Compound, Space group, Method, Remark, Result
AlNbO4, Cmmm, DFT (LDA), -, hole mass (harmonic mean over directions) 1.573 m_e
Ag6Au2Te3Se, R3, DFT-HSE06, -, hole mass (harmonic mean over directions) 0.832 m_e; energy of mixing from Ag3AuSe2 and Ag3AuTe2 in the R32 structure 0.867 meV/atom
GaAl2P2Sb, I-4m2, TM, doubtful, hole mass (harmonic mean over directions) 0.254 m_e
YScAl2N4, P4mm, DFT-r2SCAN, -, hole mass (harmonic mean over directions) 0.388 m_e